According to r2SCAN, the point defect Cl_i in cubic Zn4SeS3 (P-43m) (ordered alloy) (remark: the guest may have taken a host atom's site) has a distance from the Cl atom to its nearest neighbour, Zn (charge +1) of 2.37 Å.